| Crystal | Case | Method | Remark | E_seg vs. substitutional solute in bulk Rh (E_seg < 0: segregation favored) [eV] |
|---|---|---|---|---|
| Ge solute atom in the Σ9 (221)/[1-10] symmetric tilt GB of face-centred cubic Rh | Rh substitutional site, 1.7 Å off the boundary plane, 1 solute/0.87 nm² | DFT (r2SCAN) | this method missed its lab check | -0.16 |
| Ge segregant at the O-terminated Rh(111)/SiO2(0001) coincidence interface (SiO2 as α-quartz) | on the most open Rh position, 1 solute per 0.81 nm², 13:4 surface-cell ratio, 13.9° in-plane rotation, SiO2 under -1.5% and -1.5% strain | DFT (r2SCAN) | not checked against measurements; an idealized interface, with no sites tried inside the SiO2; may depend strongly on the coverage | -0.75 |